First-principles data

Compound & Case & Method & Remark & Result \\
\hline
gaseous isopropanol (iPrOH) & C atom (bonded to H, O and 2 C), molecule in vacuo & r2SCAN ΔSCF on r2SCAN+rVV10 geometries & - & C 1s BE (vs. E$_{vac}$, one-point calibration to experiment) 292.25 eV; C 1s core-level shift with respect to C bound to 4 H atoms in gaseous CH$_{4}$ 1.41 eV; initial-state component of the C 1s binding energy shift with respect to C coordinated by 4 H atoms in gaseous CH$_{4}$ 2.02 eV; final-state component ΔE$_{final}$ of the C 1s shift from C bonded to 4 H in CH$_{4}$ gas -0.61 eV \\
Si$_{0.5}$Ge$_{0.5}$(100)(2×1) surface with one hydrogen atom bonded to each end of every dimer & C atom (in C2H5; bonded to 2 H and C, and to Si of the surface) of reacted AlEt3 (split into C4H10Al (on Ge) and C2H5 (on Si)), adsorbate coverage of 0.82 per nm² & HSE06 ΔSCF on r2SCAN+rVV10 geometries & its lab check passed, but had no case like this; one random arrangement of the alloy; other products may be lower & BE(C 1s) relative to E$_{vac}$ of the surface prior to adsorption (single-line experimental calibration) 289.51 eV \\
SiO$_{2}$ (amorphous, 4.1 surface OH per nm²) & C atom (in C8H11O2Si; bonded to H and 2 C; one of 5 alike) of the adsorbed product of the step O-H* + SiPh(OMe)3 → O-SiPh(OMe)2* + MeOH, adsorbate coverage of 0.69 per nm² & PBEsol ΔSCF on r2SCAN+rVV10 geometries & its lab check passed, but had no case like this; one small patch, and a learned potential made the glass; the surface is metastable, as it has a lower form; the product may have lower forms & BE(C 1s) relative to E$_{vac}$ of the surface prior to adsorption (single-line experimental calibration) 289.81 eV \\
gaseous (tert-butylimido)tris(ethylmethylamido)tantalum (Ta(NtBu)(NEtMe)3) & C atom (bonded to N and 3 C), isolated molecule & RPBE ΔSCF on r2SCAN+rVV10 geometries & its lab check passed, but lacked some of these elements & C 1s BE (vs. E$_{vac}$, one-point calibration to experiment) 290.71 eV; C 1s core-level shift with respect to C bound to 4 H atoms in gaseous CH$_{4}$ -0.13 eV \\
bare Mo(110) slab & C atom (bonded to 3 H and C; C-C 1.52 Å) of intact adsorbed ZnEt2, adsorbate coverage of 0.89 per nm² & r2SCAN ΔSCF on r2SCAN+rVV10 geometries & its lab check passed, but had no case like this; at best metastable, as a reacted form is lower & E$_{B}$(C 1s) (E$_{F}$ = 0, calibrated to one experimental line) 284.50 eV \\
hydroxylated α-Al$_{2}$O$_{3}$(0001) (15.3 bridging OH/nm²) & C atom (bonded to 2 H, and to O of the surface) of intact adsorbed CH2, adsorbate coverage of 0.73 per nm² & r2SCAN ΔSCF on r2SCAN+rVV10 geometries & at best metastable, as a reacted form is lower & BE(C 1s) relative to E$_{vac}$ of the surface prior to adsorption (single-line experimental calibration) 288.47 eV \\
bare Ru(0001) & C atom (in C10H9Ru; bonded to 2 C and Ru, and to 3 Ru of the surface) of the adsorbed product of the step RuCp2 → C10H9Ru* + H* (RuCp2 dissociates at a C-H bond of a ring), coverage 0.99 per nm² & RPBE ΔSCF on r2SCAN+rVV10 geometries & its lab check passed, but had no case like this; the product may have lower forms & E$_{B}$(C 1s) (E$_{F}$ = 0, calibrated to one experimental line) 284.67 eV \\
gaseous bis(N,N'-diisopropylacetamidinato)magnesium (Mg(iPr-amd)2) & C atom (bonded to H, N and 2 C; one of 4 alike), molecule in vacuo & r2SCAN ΔSCF on r2SCAN+rVV10 geometries & its lab check passed, but lacked some of these elements & C 1s BE (vs. E$_{vac}$, one-point calibration to experiment) 290.88 eV; C 1s core-level shift with respect to C bound to 4 H atoms in gaseous CH$_{4}$ 0.04 eV; initial-state component of the C 1s binding energy shift with respect to C coordinated by 4 H atoms in gaseous CH$_{4}$ 1.23 eV; final-state component ΔE$_{final}$ of the C 1s shift from C bonded to 4 H in CH$_{4}$ gas -1.19 eV \\
β-Si3N4(0001) with 6.0 NH2 and 6.0 NH per nm² & C atom (in C2H6ClSi; bonded to 3 H and Si; one of 2 alike) of the adsorbed product of the step N-H* + SiMe3Cl → N-SiMe2Cl* + CH4, coverage 0.67 per nm² & PBEsol ΔSCF on r2SCAN+rVV10 geometries & its lab check passed, but had no case like this; the product may have lower forms & BE(C 1s) relative to E$_{vac}$ of the surface prior to adsorption (single-line experimental calibration) 288.53 eV \\
bare NiSi(010), in the setting Pnma, whose b is the shortest axis & C atom (in C5CrO5; bonded to O and Cr, and to Ni of the surface) of reacted Cr(CO)6 (split into C5CrO5 (on Ni and Si) and CO (on Ni)), coverage 0.89 per nm² & PBEsol ΔSCF on r2SCAN+rVV10 geometries & its lab check passed, but had no case like this; the thin slab distorts; the surface is metastable, as it has a lower form; other products may be lower & E$_{B}$(C 1s) (E$_{F}$ = 0, calibrated to one experimental line) 285.97 eV \\
clean monoclinic ZrO$_{2}$($\bar{1}$11) surface & C atom (bonded to 3 H and Si; one of 3 alike) of intact adsorbed SiMe3(NMe2), adsorbate coverage of 0.75 per nm² & PBEsol ΔSCF on r2SCAN+rVV10 geometries & its lab check passed, but had no case like this & BE(C 1s) relative to E$_{vac}$ of the surface prior to adsorption (single-line experimental calibration) 289.85 eV \\
unpassivated silicon (100) in the p(2×2) tilted-dimer structure & C atom (bonded to H, 2 C and Mg; one of 4 alike) of intact adsorbed MgCp2, adsorbate coverage of 0.85 per nm² & HSE06 ΔSCF on r2SCAN+rVV10 geometries & its lab check passed, but had no case like this; partly dissociated, with a bond stretched by over 18%; less sure, as electrons probably drifted into a level that the hole pulls down & BE(C 1s) relative to E$_{vac}$ of the surface prior to adsorption (single-line experimental calibration) 289.94 eV \\
HfO$_{2}$($\bar{1}$11) (monoclinic, hydroxylated, 2.3 terminal OH nm⁻² + 2.3 bridging OH nm⁻²) & C atom (in CH3; bonded to 3 H, and to O of the surface) of reacted CH2 (turned into CH3 (with H from the slab, on O)), adsorbate coverage of 0.76 per nm² & PBEsol ΔSCF on r2SCAN+rVV10 geometries & its lab check passed, but had no case like this; other products may be lower & BE(C 1s) relative to E$_{vac}$ of the surface prior to adsorption (single-line experimental calibration) 290.90 eV \\
bare Co(0001) slab & C atom (in C2H5; bonded to 3 H and C) of reacted GaEt3 (split into C4H10Ga (on Co) and C2H5 (on Co)), adsorbate coverage of 1.19 per nm² & RPBE ΔSCF on r2SCAN+rVV10 geometries & its lab check passed, but had no case like this; other products may be lower & E$_{B}$(C 1s) (E$_{F}$ = 0, calibrated to one experimental line) 284.44 eV \\
clean AlN(10$\bar{1}$0) & C atom (bonded to H and 2 O, and to N of the surface) of intact adsorbed HCOOH, adsorbate coverage of 1.08 per nm² & r2SCAN ΔSCF on r2SCAN+rVV10 geometries & its lab check passed, but had no case like this; at best metastable, as a reacted form is lower & BE(C 1s) relative to E$_{vac}$ of the surface prior to adsorption (single-line experimental calibration) 292.62 eV \\
clean TiN(100) & C atom (bonded to 2 H and 2 C; 2.9 Å above the adsorbate-free surface's top heavy atom) of intact adsorbed butanal, adsorbate coverage of 0.86 per nm² & RPBE ΔSCF on r2SCAN+rVV10 geometries & its lab check passed, but had no case like this; the hole is probably overscreened in this small cell & E$_{B}$(C 1s) (E$_{F}$ = 0, calibrated to one experimental line) 285.52 eV \\